Computed values

formula & space group & system & method & remark & result \\
\hline
In$_4$AlN$_3$P$_2$ & R3m & (11$\bar{2}$0) facet, 3.7 Å thick film & PBEsol & - & electron affinity (EA) 3.77 eV \\
NaLuSe2 & R-3m & (10-10) surface, 10.4 Å film & PBEsol & - & surface energy σ 1.25 J/m² \\
W$_3$B$_2$ & P4/mbm & neutral W-site vacancy (V$_{W}$) (4-fold site), W-rich environment, 30 atoms per supercell & r2SCAN & - & defect formation enthalpy ΔH$_f$ 0.91 eV \\
BaRuP & P4/nmm & - & PET-MAD-S 1.6 (machine-learned potential) & - & mean atomic volume 27.0 Å^3/atom \\
MgYGaS$_4$ & Imma & neutral S-site vacancy (V$_{S}$) (next to 1 Ga, 1 Mg and 2 Y), 28-site supercell & PBEsol & - & median optical transition energy 4.741 eV \\
Sc$_6$NiGa$_5$ & Cmmm & (010) facet, 13.9 Å thick film & PBEsol & - & near-Fermi-level density of states (DOS, window half-width ≈ 0.2 eV) 0.678 states/eV per atom \\
SrAg5In & - & (100) film, about 7 Å thick, with Li for the outermost Ag & HSE06 & - & WF 2.83 eV \\
Fe2O3 & R-3c & Te substituting for Fe, 1 in 16 & r2SCAN+rVV10 & doubtful: the cells may be in different spin or electronic states, so their differences needn't come from the stated change & substitution energy E$_{sub}$ 1.81 eV \\